Zn3V2O8 in Cmce / PBEsol+DMFT / largest paramagnetic-state d-shell local moment at long times: 0.015 μ_B / maximum instantaneous local moment of a d shell: 1.478 μ_B
HfTiSb in P4/nmm, antimony-site bismuth (Bi$_{Sb}$), 1-in-8 replacement / PBEsol+DMFT / largest paramagnetic-state d-shell local moment at long times: 0.235 μ_B / maximum instantaneous local moment of a d shell: 1.676 μ_B
Sr$_2$TaNbO$_6$ in P4/mmm, neutral antisite niobium on the strontium sublattice (Nb$_{Sr}$), 40 atoms per supercell / PBEsol+DMFT / largest paramagnetic-state d-shell local moment at long times: 0.505 μ_B / maximum instantaneous local moment of a d shell: 1.717 μ_B
ZrNbIr$_{10}$ in C2/m / PBEsol+DMFT / largest paramagnetic-state d-shell local moment at long times: 0.000 μ_B / maximum instantaneous local moment of a d shell: 1.687 μ_B / quasiparticle mass enhancement 1/Z: 1.003